DFT results

compound, space group, case, method, result
IrCuAl4, "I422, tetragonal", -, PET-OMat-S (machine-learned potential), volume 15.5 Å³/atom
KO, P-62m, -, HSE06@PBE, theoretical Eg^dir 4.233 eV
fluorite-type CoSi2, -, -1.6% biaxial strain in the (001) plane, GFN1-xTB (tight binding), strain energy 3.029 meV atom⁻¹; avg. in-plane stress (+ = tension) -2.243 GPa
TaN, P-62m, -, PBE, N(E) within ~0.2 eV of EF 0.091 states/eV per atom